PBE run on Ti₅B₄S₃ in P6̄m2 finished: average volume per atom = 12 Å3/atom